Task: estimate the one-shot HSE06 on r2SCAN+rVV10 orbitals and geometries result for an isolated slab with 8 metal-atom layers built from bulk ferroelectric Pca21 HfO2 in the (110) orientation (polar axis along c, 5 H2O adsorbed on each surface per 36 Å² cell) (remark: not checked against measurements; some molecules are loosely bound and turn easily; sensitive to the arrangement of H; the k-mesh can miss a band edge).
Answer: IE (higher-E_vac face) 6.72 eV, ionisation potential referenced to the lower of the two faces' vacuum levels 6.52 eV, electron affinity of the surface with the higher vacuum level 0.82 eV, depth of the conduction band minimum below the lower of the two surface vacuum levels 0.62 eV and theoretical energy gap (counting any surface states) 5.9 eV

Q: What does CCSD(T)//ωB97X-D3(BJ) give for the gas-phase dissociative ionization e⁻ + GaMe2(NSi2H6) → GaMe2⁺ + NSi2H6 + 2 e⁻ (remark: not checked against measurements)?
A: The Eth (thermochemical, 0 K) is 10.42 eV.